{"formula": "cubic diamond (C)", "case": "boron-vacancy complex (v_C–B_C), -1 charge state, spin-1, near-C_3v symmetry", "xc": "PBEsol on HSE06 geometries", "remark": "such values missed their lab check; not corrected for spin contamination", "D_SS [MHz]": 3458, "spin-spin ZFS parameter abs(E_SS) [MHz]": 0.00}
{"formula": "β-SiC", "case": "silicon–carbon divacancy (v_Si–v_C), 3C structure, net charge 0, electron spin 1, approximate point group C3v", "xc": "PBEsol on HSE06 geometries", "remark": "such values missed their lab check; not corrected for spin contamination", "D_SS [MHz]": 1673, "spin-spin ZFS parameter abs(E_SS) [MHz]": 0.00}